Calculations on one Rh atom on free-standing intact monolayer h-BN under 2% biaxial tension (where it lands) with r2SCAN+rVV10 (remark: this method missed its lab check) yield an atom-to-midplane distance of the sheet of 1.93 Å.
Calculations on one Fe adatom on free-standing monolayer 1H-MoS2 with a 21.8° pentagon-heptagon tilt boundary containing S-S bonds (where it lands) with r2SCAN+rVV10 (remark: this method missed its lab check) yield an atom-to-midplane distance of the sheet of 0.90 Å.
With r2SCAN+rVV10, we obtain for one Rh atom on free-standing monolayer 1H-MoTe2 with one Mo vacancy (at its deepest site) an atom-to-midplane distance of the sheet of 0.00 Å, an atoms-in-molecules (AIM) charge on Rh of -0.25 e, a Hirshfeld atomic spin moment, Rh of 0.12 Bohr magnetons, a net spin moment of 1 Bohr magnetons and a shortest Rh–Te distance d_min of 2.61 Å.
Calculations on one Ru atom on free-standing pristine monolayer 1H-WSe2, at 4% biaxial tension (where it lands) with r2SCAN+rVV10 (remark: this method missed its lab check) yield an atom-to-midplane distance of the sheet of 2.68 Å.
With r2SCAN+rVV10, we obtain for one Na atom on suspended single-layer 1H-MoS2 containing one Mo vacancy (where it lands) (remark: this method missed its lab check) an atom-to-midplane distance of the sheet of 3.40 Å.
Calculations on single Al atom on freestanding pristine hexagonal bilayer SiO2 (at the transition state for passing through) with r2SCAN+rVV10 yield an atom-to-midplane distance of the sheet of 1.30 Å, an atoms-in-molecules (AIM) charge on Al of 0.21 e, a Hirshfeld atomic spin moment, Al of 0.62 Bohr magnetons, a net spin moment of 1 Bohr magnetons, a shortest Al–O distance d_min of 2.70 Å and a shortest Al–Si distance d_min of 3.05 Å.
Calculations on one In atom on substrate-free graphene with a complex of one C vacancy and 3 N substitutionals on its rim sites (where it lands) with r2SCAN+rVV10 (remark: this method missed its lab check) yield an atom-to-midplane distance of the sheet of 1.90 Å.
Calculations on one Rh atom on a perfect, vacancy-free 1T-HfSe2 ML sheet (freestanding) (where it lands) with r2SCAN+rVV10 (remark: this method missed its lab check) yield an atom-to-midplane distance of the sheet of 1.97 Å.
With r2SCAN+rVV10, we obtain for single W atom on freestanding pristine monolayer WS2 in the 1H phase (where it lands) (remark: this method missed its lab check) an atom-to-midplane distance of the sheet of 3.06 Å.
Calculations on single Sc atom on a freestanding h-BN sheet, one layer thick, with a divacancy (at the transition state for passing through) with r2SCAN+rVV10 yield an atom-to-midplane distance of the sheet of 0.00 Å, an atoms-in-molecules (AIM) charge on Sc of 1.75 e, a Hirshfeld atomic spin moment, Sc of 0.33 Bohr magnetons, a net spin moment of 1 Bohr magnetons, a shortest Sc–N distance d_min of 1.93 Å and a shortest Sc–B distance d_min of 2.26 Å.
Calculations on a lone sodium (Na) atom on free-standing monolayer h-BN with an isolated B vacancy, lattice stretched 4% in both in-plane directions (where it lands) with r2SCAN+rVV10 (remark: this method missed its lab check) yield an atom-to-midplane distance of the sheet of 1.66 Å.
Calculations on one Sn atom on free-standing pristine monolayer 1T-SnS2 (at the transition state for passing through) with r2SCAN+rVV10 (remark: the highest hop lies on one face, not in the crossing) yield an atom-to-midplane distance of the sheet of 3.11 Å, an atoms-in-molecules (AIM) charge on Sn of 1.03 e, a Hirshfeld atomic spin moment, Sn of 0.00 Bohr magnetons, a net spin moment of 0 Bohr magnetons, a shortest Sn–S distance d_min of 2.48 Å and a deformation energy of the sheet of 5.27 eV.
Calculations on Cs adatom on free-standing single-layer hexagonal BN with a four-atom vacancy (one N plus its three nearest neighbours) and 6 O-substituted rim atoms (where it lands) with r2SCAN+rVV10 (remark: this method missed its lab check) yield an atom-to-midplane distance of the sheet of 1.88 Å.
Calculations on single K atom on freestanding pristine monolayer WSe2 in the 1H phase (at the transition state for passing through) with r2SCAN+rVV10 yield an atom-to-midplane distance of the sheet of 0.23 Å, an atoms-in-molecules (AIM) charge on K of 0.58 e, a Hirshfeld atomic spin moment, K of 0.04 Bohr magnetons, a net spin moment of 1 Bohr magnetons, a shortest K–W distance d_min of 2.35 Å and a shortest K–Se distance d_min of 2.62 Å.
With r2SCAN+rVV10, we obtain for a lone tantalum (Ta) atom on free-standing monolayer h-BN with an isolated B vacancy, lattice stretched 6% in both in-plane directions (where it lands) (remark: this method missed its lab check) an atom-to-midplane distance of the sheet of 0.36 Å.
Calculations on single K atom on free-standing graphene with a six-atom vacancy (one ring removed) whose 6 edge atoms are each terminated by one H (at the transition state for passing through) with r2SCAN+rVV10 yield an atom-to-midplane distance of the sheet of 0.00 Å, an atoms-in-molecules (AIM) charge on K of 0.84 e, a shortest K–H distance d_min of 2.18 Å, a shortest K–C distance d_min of 2.98 Å and a deformation energy of the sheet of 1.16 eV.
With r2SCAN+rVV10, we obtain for one Re atom on free-standing monolayer 1H-MoS2 with a 21.8° tilt boundary of pentagons and heptagons, with Mo-Mo bonds (at the transition state for passing through) (remark: the saddle is unconfirmed) an atom-to-midplane distance of the sheet of 0.12 Å, an atoms-in-molecules (AIM) charge on Re of 0.72 e, a Hirshfeld atomic spin moment, Re of 0.05 Bohr magnetons, a net spin moment of 1 Bohr magnetons, a shortest Re–S distance d_min of 2.43 Å and a shortest Re–Mo distance d_min of 2.55 Å.
Calculations on one Co atom on free-standing monolayer 1H-WSe2 with two Se vacancies, one in each face and as close as they can be (where it lands) with r2SCAN+rVV10 (remark: this method missed its lab check) yield an atom-to-midplane distance of the sheet of 1.84 Å.
Calculations on Sr single atom on defective free-standing graphene with one C vacancy (where it lands) with r2SCAN+rVV10 (remark: this method missed its lab check) yield an atom-to-midplane distance of the sheet of 2.18 Å.
Calculations on one Rh atom on free-standing monolayer 1H-TaS2 with one Ta vacancy (at its deepest site) with rev-vdW-DF2 yield an atom-to-midplane distance of the sheet of 0.00 Å, an atoms-in-molecules (AIM) charge on Rh of 0.33 e, a Hirshfeld atomic spin moment, Rh of 0.00 Bohr magnetons, a net spin moment of 0 Bohr magnetons, a shortest Rh–S distance d_min of 2.43 Å and a shortest Rh–Ta distance d_min of 3.31 Å.
With r2SCAN+rVV10, we obtain for single Cs atom on freestanding pristine monolayer WS2 in the 1H phase (where it lands) (remark: this method missed its lab check) an atom-to-midplane distance of the sheet of 4.42 Å.
With r2SCAN+rVV10, we obtain for one Pt atom on free-standing pristine monolayer 1H-MoS2, at 2% biaxial tension (where it lands) (remark: this method missed its lab check) an atom-to-midplane distance of the sheet of 2.67 Å.
With r2SCAN+rVV10, we obtain for single Pt atom on free-standing graphene with a six-atom vacancy (one ring removed) whose 6 edge atoms are substituted by O (where it lands) (remark: this method missed its lab check) an atom-to-midplane distance of the sheet of 2.05 Å.
Calculations on In adatom on free-standing 1H-WSe2 monolayer with a WSe_6 vacancy, one W removed with all six nearest Se (where it lands) with r2SCAN+rVV10 (remark: this method missed its lab check) yield an atom-to-midplane distance of the sheet of 0.00 Å.